Simulation summary

With HISS, we obtain for interstitial-type O defect near the boundary of non-crystalline Al2O3 on non-crystalline SiO2 (amorphous Al2O3 side of interface 1, depth 2.6 Å, bound to 1 Al and 1 Si in the +1 charge state, 1 Al and 1 Si in the -2 state) (remark: one site in one model; includes a wider rearrangement of the stack; the defect moves or rebonds away from this site; not converged with the cell's size; its depth differs with its charge; the same calculation in HSE06 missed its lab check) an Et − Ev (+1/-1), a-Al2O3 of 1.51 eV.